First-principles data

SiH3N(CH3)2 adsorbed on Si-terminated CoSi2(111)
functional: rev-vdW-DF2
nearest-neighbour N_ads–Si_surf distance: 2.06 Å
r(C–N) within the adsorbate: 1.49 Å
r(N–Si) within the adsorbate: 1.83 Å
longest Si–H bond in the adsorbed species: 1.50 Å

bare Ru(0001) surface, reaction SiMe3(NEt2) → SiMe3* + NEt2* (SiMe3(NEt2) = (diethylamino)trimethylsilane), 1.01 nm² cell
functional: rev-vdW-DF2//r²SCAN+rVV10
remark: not checked against measurements
energy of the adsorbed products relative to the separated reactants: -1.83 eV

dissociation of adsorbed CH3CH2CH2 into CH3CH2CH* and H* on Si-terminated C54 TiSi2(111)
functional: rev-vdW-DF2
breaking C-H bond distance at the TS: 1.72 Å
imaginary frequency of the transition state (magnitude, rigid slab): 831 cm-1
net charge on the adsorbate at the saddle point (Bader partitioning): -1.16 e
ZPE(TS) − ZPE(reactant state): -0.15 eV

Al2Ti in Cmmm, #65, Ti_Al-V_Al pair, with the a axis shorter than b
functional: RPBE
remark: not checked against measurements; uses lower magnetic states in which it wasn't relaxed
binding energy of the complex for Al vacancy and Ti on Al's site (isolated defects minus complex): 0.15 eV

interstitial O2 in amorphous In-Ga-O (In:Ga = 1:2), mean over sites beside voids
functional: HSE06 hybrid DFT
remark: a learned potential made the glass; not checked against measurements, and a related check on crystals missed
effective Hubbard correlation energy U of the defect: 0.33 eV

the transition state of the gas-phase ligand exchange Si(CH3)3(N(CH3)2) + AlH3 → SiH(CH3)3 + AlH2(N(CH3)2), singlet path
functional: ωB97X-D3(BJ)
bond-forming Al···N distance: 1.88 Å
Mayer's bond order for the nascent aluminum-nitrogen bond: 0.74

BuNH2 adsorbed on amorphous Si3N4 with 4.3 NH2 and 4.3 NH per nm², coverage 0.86 per nm², intact
functional: HSE06-D3//r²SCAN+rVV10
remark: not checked against measurements; one small patch, and a learned potential made the glass; the surface is metastable, as it has a lower form; a bond of the surface opens
E_slab+ads − E_slab − E_ads,free: -0.92 eV

clean TiN (100) facet, reaction Mo(PhEt)2 → C16H19Mo* + H* (by C-H scission, on the surface's metal atoms; Mo(PhEt)2 = bis(ethylbenzene)molybdenum) at a full inhibitor layer of butylphosphonic acid (bound by BuPO3H2 → PC4H10O3* + ½ H2; 5.6 per nm²), 1.78 nm² cell, gas at 10 Pa
functional: transition-state theory on r²SCAN+rVV10
remark: not checked against measurements; a surface atom is drawn up, over an unknown barrier; from a constrained structure, not a true saddle; its electronic state is in doubt; the final products' energy is unknown; with estimated vibrations
lg(r_net / s⁻¹) per site, competing pathways excluded, T = 150 °C: -97.1
lg(r_net / s⁻¹) per site, competing pathways excluded, T = 250 °C: -78.9
lg(r_net / s⁻¹) per site, competing pathways excluded, T = 350 °C: -66.5

polar orthorhombic (Pca21) HfO2 with Ca on 3.12% of the cation sites and compensating vacancies on 1.56% of the O sites, (111) film at +1% biaxial strain, one quasi-random Hf31CaO63 cell, lowest unconstrained path found for polarization reversal in 32 formula units
functional: DFT-LDA
remark: not checked against measurements
ferroelectric switching barrier: 45.4 meV per formula unit

hydrogenated amorphous silicon carbide (a-SiC:H, 42 at.% H, Si40C44H60 cell), one triplet O2 molecule
functional: transition-state theory on r²SCAN on r²SCAN+rVV10 geometries
remark: not checked against measurements; the glass is a bond-switching model; the search can miss sites where the gas takes an electron or reacts; uncertain by an order of magnitude or more; a real film may be far more permeable; in some cells the gas is partly an ion, which semilocal DFT favours, or another electronic state may be lower
log10 permeability in mol/(m s Pa) at 25 °C (dilute-gas limit, median of 5 cells): -46.2
log10 permeability in mol/(m s Pa) at 200 °C (dilute-gas limit, median of 5 cells): -34.9
log10 permeability in mol/(m s Pa) at 400 °C (dilute-gas limit, median of 5 cells): -29.0

ZrO2 + 6.25 at.% Y (cation basis), orthorhombic Pbca, antipolar, with 1.56% of O sites empty to balance the dopant charge, clamped to the polar phase's (001) plane at +1% biaxial strain, in its own lowest orientation, one quasi-random Zr30Y2O63 cell
functional: r²SCAN+rVV10
remark: not checked against measurements
calculated bandgap (counting any defect levels): 3.86 eV

InGaZnO4 in P2/m, vacancy of In, with its cations ordered, on the In site with 6 O neighbours at a mean 2.19 Å, net spin 2 μB at charge -1 and 1 μB at charge -2
functional: r2SCAN meta-GGA
remark: one charge is never the lowest (negative U); from an extrapolated curve; such values missed their lab check
energy released on relaxing charge state -1 from the equilibrium geometry of charge state -2 to its own: 0.33 eV
Huang–Rhys factor in charge state -1, starting from the geometry of charge state -2: 7.0